Simulation summary

With r2SCAN+U, we obtain for the (001) surface of angelellite (Fe4O3(AsO4)2) (space group P-1) (ending in O over Fe, from the bulk band edges) an ionization energy of 7.00 eV.

With r²SCAN, we obtain for a (0001)-oriented surface of anti-NiAs-type rhodium monoboride (terminated by half a plane of B, with Rh beneath) a surface energy of 2.34 J/m².

With r2SCAN+rVV10, we obtain for a neutral Sn vacancy in ilmenite-type TiSnO3 (space group R-3) (Sn-rich) a formation energy of 2.55 eV.

Calculations on a dilute Ge dopant in Re3As7 (space group Im-3m) with r²SCAN (remark: it replaces As) yield a heat of solution at saturation of -0.35 eV and a change of volume of -1.7 Å³ per solute atom.

With r2SCAN with HSE06 band edges, we obtain for K on Ba's site in Ba2LaTaO6 (space group P21/c) a transition level above valence band (+1/0) of 0.80 eV, a transition level below conduction band (+1/0) of 4.30 eV, a transition level above valence band (0/-1) of 0.90 eV and a transition level below conduction band (0/-1) of 4.19 eV.

With r2SCAN+rVV10 with HSE06 band edges, we obtain for an interstitial H atom in tetradymite-type Bi2Te2Se a transition level above valence band (+1/0) of 0.70 eV and a transition level below conduction band (+1/0) of 0.00 eV.

With r2SCAN+rVV10 with HSE06 band edges, we obtain for a Br-site vacancy in PrOBr (praseodymium oxide bromide) (space group P4/nmm) (remark: 4f levels left out) a transition level above valence band (+1/0) of 4.10 eV, a transition level below conduction band (+1/0) of 1.42 eV, a transition level above valence band (0/-1) of 4.85 eV and a transition level below conduction band (0/-1) of 0.67 eV.

With r²SCAN, we obtain for a (001)-oriented surface of strontium pyroantimonate weberite (terminated by half a plane of O, with half a plane of Sr2Sb2, half a plane of O and O beneath) a filled surface states above valence top of 1.36 eV, an empty surface states below conduction bottom of 0.28 eV and a tensile surface stress averaged over directions of 0.1 N/m.

With r²SCAN, we obtain for a (001)-oriented surface of NdP3O9 (neodymium metaphosphate) (space group C222_1) (terminated by half a plane of O, with O and PO3 beneath) a mean surface energy of 0.86 J/m², a filled surface states above valence top of 1.13 eV, an empty surface states below conduction bottom of 2.61 eV and a mean tensile surface stress averaged over directions of 0.8 N/m.

With r²SCAN, we obtain for a complex of F incorporated on the O sublattice and Hf incorporated on the Si sublattice in alpha-quartz silicon(IV) oxide a binding energy (positive if they attract) (F_O(+1) + Hf_Si(0) → F_O–Hf_Si(+1)) of 0.95 eV and a binding energy (positive if they attract) (F_O(-1) + Hf_Si(0) → F_O–Hf_Si(-1)) of 0.96 eV.

Calculations on a (001)-oriented surface of BaMg2P2 (space group I4/mmm) (terminated by half a plane of Ba, with P beneath, from the bulk band edges) with HSE yield an ionization energy of 2.09 eV.

With r²SCAN, we obtain for the (10-10) surface of La3ZnAlS7 (space group P63) (ending in half a plane of Zn over S, from the bulk band edges) an ionization energy of 5.79 eV.